{"compound": "hexagonal GaNi2Si", "space_group": "No. 194", "method": "DFT-PBEsol", "min. optical phonon freq. at Γ (imag. as negative) [cm^-1]": -35.78}
{"compound": "BaMgPtO3", "space_group": "C2/m", "method": "r2SCAN+rVV10", "enthalpy of formation [eV/atom]": -1.98}
{"compound": "orthorhombic Li2SSe2Si", "space_group": "No. 44", "method": "DFT-r2SCAN", "cell volume per atom [Å³ per atom]": 21.3}
{"compound": "trigonal CoIO6Sr", "space_group": "No. 149", "method": "SevenNet-l3i5 (machine-learned potential)", "remark": "without LO-TO splitting", "maximum zone-center phonon frequency (no LO-TO splitting) [cm^-1]": 630}
{"compound": "tetragonal Br2Li4O", "space_group": "No. 139", "system": "uniaxial strain ∥ [110]: +2.25%", "method": "DFT-r2SCAN", "theoretical minimum direct band gap [eV]": 5.532}
{"compound": "orthorhombic Mn2TaTi4V3", "space_group": "No. 38", "system": "uniaxial strain ∥ [100]: +3%", "method": "DFT-HSE06", "cell volume per atom [Å³ per atom]": 14.7}
{"compound": "tetragonal InNiPtSc", "space_group": "No. 119", "method": "DFT-PBEsol", "density of states within about 0.4 eV of the Fermi energy [states/eV per atom]": 0.582, "ω_max(Γ) of the simulation cell [cm^-1]": 251.8}
{"compound": "BaMnWO6", "space_group": "P312", "system": "-2% uniaxial strain along [11-20]", "method": "DFT-HSE06", "min. optical phonon freq. at Γ (imag. as negative) [cm^-1]": 73.86}
{"compound": "monoclinic HfO7Si2V", "space_group": "No. 5", "method": "DFT-r2SCAN", "remark": "without LO-TO splitting", "maximum zone-center phonon frequency (no LO-TO splitting) [cm^-1]": 1191}
{"compound": "La2NiP2", "space_group": "I4/mmm", "method": "DFT-r2SCAN", "enthalpy of formation [eV/atom]": -1.26}
{"compound": "orthorhombic Ba2OS3Ti", "space_group": "No. 71", "method": "PBEsol+U", "cell volume per atom [Å³ per atom]": 22.0}
{"compound": "trigonal AuLa2", "space_group": "No. 164", "method": "PET-OMat-S (machine-learned potential)", "enthalpy of formation [eV/atom]": -0.41}